DFT results

Crystal	Space group	Case	Theory	Result
TiSn$_{3}$S$_{8}$	R$\bar{3}$m, rhombohedral	-2% (11$\bar{2}$0) biaxial strain	DFT (r2SCAN)	cell volume per atom 22 A^3/atom
WTl2Br6	Fm-3m, no. 225	-3% biaxial (111) strain at constant perpendicular cell length	DFT (r2SCAN)	DOS near E$_{F}$ (about ±0.2 eV) 1.031 states/eV per atom; elastic strain energy 9.182 meV per atom; mean in-plane stress σ$_{∥}$ (positive = tensile) -1.844 GPa